Ca3Pm2UN6 in C2/m, #12
functional: DFT-r2SCAN
principal EFG component V_zz at the U site: 6.03 ×10²¹ V/m²
asymmetry parameter of the electric field gradient at U: 0.49